Simulation summary

At the EV93 level, the monoclinic potassium manganese chloride (001) surface [P2_1/m] (8.0 Å thick film) (remark: not the ground state) shows a total magnetic moment per atom of 1.00 μB per atom.
According to GGA-PBEsol, the (100) surface of NaNpCO5 [Pmn21] (12.2 Å film) has a total magnetic moment per atom of 0.25 μB per atom.
At the GGA-PBEsol level, the (010) surface of Co4Pt3Ni [Immm] (3.7 Å film) shows a total magnetic moment per atom of 1.25 μB per atom.
According to r²SCAN, the tetragonal HfFe4Ge6 (100) surface [I-42m] (9.1 Å thick film) (remark: doubtful) has a total magnetic moment per atom of 0.24 μB per atom.